DFT results

1. Co2B (space group I4/mcm), (312) surface: r2SCAN surface energy 2.78 J/m²
2. monoclinic TeO₂F₂(100) (space group P2₁/c): r2SCAN+rVV10 surface energy 0.15 J/m²
3. tetragonal MnAl₃N₄(102) (space group P4̄m2): r2SCAN surface energy 2.48 J/m²
4. trigonal Mn₃CrTe₆(21̄1̄2) (space group P3̄1c): r2SCAN surface energy 0.33 J/m²
5. orthorhombic HBO₂(001) (space group P2₁2₁2₁): r2SCAN+rVV10 surface energy 0.50 J/m²
6. tetragonal Cu₂TaIr₃S₈(100) (space group I4̄2m): r2SCAN surface energy 0.90 J/m²
7. rhombohedral K₂Hg₃Sn₂(101̄7) (space group R3̄m): r2SCAN+rVV10 surface energy 0.29 J/m²
8. trigonal Nb₄Mn₆CoSi(112̄2) (space group P3̄m1), no spin: PBEsol surface energy 3.16 J/m²
9. PbCrO4 (space group I41/amd), (110) surface, no spin: r2SCAN+rVV10 surface energy 0.43 J/m²
10. AgAlF5 (space group C2/c), (100) surface: r2SCAN surface energy 0.54 J/m²
11. tetragonal Nb₂Mo₂Mn₈InAlSn₂(001) (space group P4/mmm): r2SCAN surface energy 1.40 J/m²
12. orthorhombic Ti₃Nb₂Fe₃Ru₂Sb₅(011) (space group Imm2): PBEsol surface energy 1.96 J/m²
13. tetragonal Cr₃Ge(100) (space group P4/mmm): r2SCAN surface energy 1.57 J/m²
14. Mn2SiO5 (space group C2/c), (001) surface: r2SCAN surface energy 0.94 J/m²
15. orthorhombic FrPtTlSb₂(010) (space group Cmcm): r2SCAN surface energy 0.14 J/m²
16. hexagonal FeWN₂(101̄4) (space group P6₃/mmc): r2SCAN surface energy 2.35 J/m²
17. monoclinic Pb₂ScOsO₆(101̄) (space group C2/m): r2SCAN surface energy 1.00 J/m²
18. orthorhombic Nb₃Ni₂Si₃(131) (space group Cmcm), no spin: r2SCAN surface energy 2.26 J/m²
19. monoclinic CrTc₂O₂F₇(100) (space group C2/c): r2SCAN (remark: may be polar) surface energy 1.01 J/m²
20. Cr6PdGa4 (space group Cmc21), (221) surface: r2SCAN surface energy 1.70 J/m²
21. tetragonal Ta₃P(110) (space group P4₂/n): r2SCAN surface energy 2.23 J/m²
22. tetragonal NaBaHgSb(101) (space group P4/nmm): r2SCAN surface energy 0.36 J/m²
23. Bi2Sb2TeSe5 (space group P21/m), (001) surface: r2SCAN+rVV10 surface energy 0.13 J/m²
24. orthorhombic Ti₃Mo₁₃(031) (space group Amm2): r2SCAN surface energy 3.20 J/m²
25. Mg2Zr5O12 (space group P-1), (01-1) surface: r2SCAN surface energy 1.06 J/m²
26. monoclinic CdSnSb₂(011) (space group P2₁/c): r2SCAN+rVV10 surface energy 0.35 J/m²
27. rhombohedral V₁₂Cu₃Ga₅N₄(213̄1) (space group R3): r2SCAN surface energy 2.62 J/m²
28. Sc2MnNi2Ga (space group P-3m1), (01-11) surface: r2SCAN surface energy 1.73 J/m²
29. rhombohedral ScNbMn₄(011̄5) (space group R3m): r2SCAN+rVV10 surface energy 2.22 J/m²
30. GdRuO4 (space group Pca21), (111) surface: r2SCAN (remark: may be polar) surface energy 1.02 J/m²
31. orthorhombic ScFe₄Si₂(121) (space group Pnnm): r2SCAN surface energy 2.16 J/m²
32. LiAlSnSe4 (space group I-4), (112) surface: r2SCAN surface energy 0.55 J/m²